Calculated properties

* ordered In0.5Ga0.5S, isolated sheet, bilayer, 180° twist, S above a hollow site: LDA (remark: doubtful) valence band maximum below the vacuum level 6.48 eV
* Bi2SeTe2, isolated sheet, 180°-twisted bilayer, Te-on-Te stacking: PBE+D3 valence band maximum below the vacuum level 5.18 eV